First-principles data

| formula | symmetry | theory | change in DFT band gap on going to the zinc-blende structure [eV] | ΔV/V_initial (initial phase → zinc blende) [%] |
|---|---|---|---|---|
| titanium monohydride | #225 | the relaxation of a second structure type (r2SCAN) | 0.00 | 11.0 |